Compound, Case, Functional, Shortest bond from adsorbate N to surface Rh [Å], Longest N-H bond length within the adsorbate [Å]
NH2 adsorbed on Rh(211) precovered with 9.4 NH per nm², 1.07 nm² cell, rev-vdW-DF2, 2.03, 1.03